Simulation summary

half-Heusler ZrCoSb (F-43m)
functional: GGA-PBE
volume: 19 Å³ per atom

FeTeS (No. 31), (100)-oriented surface, 9.0 Å thick film
functional: revTPSS
remark: doubtful
electron affinity χ: 4.8 eV